Simulation summary

Crystal, Symmetry, Theory, Result
Ba2P2Se6, "P2_1/c, no. 14", r²SCAN+rVV10, "lowest optical vibration at Γ 45 cm⁻¹; highest vibration at Γ, with the longitudinal shift 482 cm⁻¹"
AlLuF6, "R-3, no. 148", r²SCAN+rVV10, "lowest optical vibration at Γ 131 cm⁻¹; highest vibration at Γ, with the longitudinal shift 722 cm⁻¹"
MgF2, "C2/m, no. 12", r²SCAN+rVV10, "lowest optical vibration at Γ 37 cm⁻¹; highest vibration at Γ, with the longitudinal shift 633 cm⁻¹"
CdAgTlSe2, "P3m1, no. 156", r²SCAN+rVV10, lowest optical vibration at Γ 31 cm⁻¹; top vibration frequency 176 cm⁻¹
GaIrVLi, "F-43m, no. 216", r²SCAN+rVV10, "lowest optical vibration at Γ 201 cm⁻¹; highest vibration at Γ, with the longitudinal shift 456 cm⁻¹"
BeNaBO3, "P6_3/m, no. 176", r2SCAN, "lowest optical vibration at Γ 106 cm⁻¹; highest vibration at Γ, without the longitudinal shift 1269 cm⁻¹"
RaSbO3, "Fm-3m, no. 225", r²SCAN+rVV10, "lowest optical vibration at Γ 89 cm⁻¹; highest vibration at Γ, with the longitudinal shift 594 cm⁻¹; mean frequency of the polar vibrations 135 cm⁻¹"
RbKPdTe2, Pmmn, r²SCAN+rVV10, "lowest optical vibration at Γ 11 cm⁻¹; highest vibration at Γ, with the longitudinal shift 203 cm⁻¹"
AgPbOBr, P4/nmm, r²SCAN+rVV10, "lowest optical vibration at Γ 24 cm⁻¹; highest vibration at Γ, with the longitudinal shift 475 cm⁻¹; least principal static permittivity 11.77"
NaSbP2O8, "C2/m, no. 12", r²SCAN+rVV10, "lowest optical vibration at Γ 71 cm⁻¹; highest vibration at Γ, with the longitudinal shift 1319 cm⁻¹"
WSe2, P-6m2, r²SCAN+rVV10, "lowest optical vibration at Γ 174 cm⁻¹; highest vibration at Γ, with the longitudinal shift 309 cm⁻¹; mean frequency of the polar vibrations 250 cm⁻¹"
Sn2TeBr2, P-3m1, r²SCAN+rVV10, "lowest optical vibration at Γ 27 cm⁻¹; highest vibration at Γ, with the longitudinal shift 153 cm⁻¹; mean frequency of the polar vibrations 27 cm⁻¹"